Compound, System, Functional, Remark, C_Q(¹⁷O) [MHz]
amorphous In-Ga-Zn-O (In:Ga:Zn = 2:1:1), "O atom (bonded to 1 In, 1 Ga and 2 Zn; 3.30 Å from the defect) at interstitial H (charge +1; as a hydroxyl; nearest metals Ga at 2.3 Å, In at 2.6 Å, In at 2.8 Å, Ga at 3.1 Å and In at 3.2 Å)", HSE06 on r²SCAN geometries, "such values missed their lab check; a learned potential made the glass; includes a lasting rearrangement of the glass; the sign means little, as η is near 1", -4.34